Calculated properties

At the optB88-vdW//rev-vdW-DF2 level, Ru(10-15) with an adlayer of C atoms (1.35 nm² cell) (remark: the surface itself rearranges; lies above a mixture of thinner and denser layers in rev-vdW-DF2) shows a mean formation energy per adsorbate (11.8 per nm², against CH4(g) and H2(g)) of 1.58 eV. According to rev-vdW-DF2, an adlayer of atomic P on Si-terminated tetragonal MoSi2(112) (1.24 nm² cell) (remark: not checked against measurements; the surface itself rearranges; lies above a mixture of thinner and denser layers in rev-vdW-DF2; may be far too high, as forms that rebuild the surface were set aside) has a mean formation energy per adsorbate (12.1 per nm², against PH3(g) and H2(g)) of -0.43 eV.